First-principles data

Ir₂NbZr₂ (space group Immm), at the lattice parameters of Zr₂NbCo₂
functional: vdW-DF2
DOS near EF (about ±0.2 eV): 0.823 states/eV per atom

Ta5Ru (space group Cmmm)
functional: GGA-PBEsol
wavenumber of the lowest-lying optical phonon at the Brillouin zone centre (negative if imaginary): 104.3 cm⁻¹
λep: 0.429
electron mean free path λ (300 K): 7.116 nm

As₃Ga₂In₂Sb (space group Amm2)
functional: MN15-L
calculated band gap Eg: 0.00 eV

Al₈BaCa₃ (space group P3m1)
functional: PET-OMat-S (machine-learned potential)
formation energy from the elements: -0.28 eV/atom

BGa₄P₅ (space group I4̄m2)
functional: r²SCAN
volume per atom: 18.4 A^3/atom

CdIrSr₂ (space group Cm), under biaxial strain of +0.75% in the (001) plane
functional: HSE
volume per atom: 36.1 A^3/atom

BiLi₂Te₄Y (space group P2/m)
functional: HSE
volume per atom: 29.0 A^3/atom

Ge₂PtS₂Te (space group P3m1)
functional: rev-vdW-DF2
calculated band gap Eg: 0.00 eV

BiCoSe (space group Pmn2₁), at the lattice parameters of CoBiTe
functional: r²SCAN
wavenumber of the lowest-lying optical phonon at the Brillouin zone centre (negative if imaginary): 76.06 cm⁻¹

CuScSe₂ (space group P4̄2₁m)
functional: HSE
calculated smallest valence-to-conduction band gap at the same k-point: 1.621 eV
harmonic average of the effective mass of holes over crystal directions: 0.516 m_0
GH: 36.61 GPa
Hill-averaged Young's modulus: 93.71 GPa
stiffness matrix element C11: 111.3 GPa
stiffness matrix element C12: 49.42 GPa

kesterite-type copper zinc tin sulphide, under biaxial strain of +2.4% in the (001) plane
functional: HSE
calculated band gap Eg: 1.35 eV

Ge₅Pt₄Si₃ (space group P4̄3m)
functional: SevenNet-l3i5 (machine-learned potential)
vt (polycrystal): 1.010 km/s
Debye temperature from elastic constants: 132.5 K

MoRu₅Si₄ (space group P4/mmm)
functional: r2SCAN+SOC
remark: doubtful: it includes the strain energy of another functional's geometry
formation energy from the elements: -0.55 eV/atom

Br₂NbTe₂ (space group P1̄), under biaxial strain of +1.5% in the (001) plane
functional: rVV10
ΔE vs. the undeformed cell: 3.557 meV/atom
average in-plane stress (tensile positive): 1.234 GPa

AgAuPt₂Zr₈ (space group I4/mmm)
functional: rev-vdW-DF2
calculated band gap Eg: 0.00 eV

BeGeN₂ (space group I4̄2d)
functional: GGA-PBEsol
long-wavelength refractive index n∞ averaged over polarisation directions: 2.306
Δn (ne − no): 0.018